r2SCAN meta-GGA run on ScInAl2N4 (Pmm2), Zn substituting for Al (site 1 of 2), 1 in 8 finished: lattice parameter a = 3.038 Å, b = 4.427 Å, lattice constant c = 6.119 Å, average nearest-neighbor distance at the 6-coordinate dopant site = 2.186 Å, volume change per atom = 1.006 %
r2SCAN meta-GGA run on Ta₄VMoC₄ (P-1), Sc-on-Ta substitution (site 2 of 2), substituted fraction x = 1/12 finished: lattice parameter a = 3.113 Å, b = 5.399 Å, lattice constant c = 7.512 Å, average nearest-neighbor distance at the 3-coordinate dopant site = 2.199 Å, volume change per atom = 0.758 %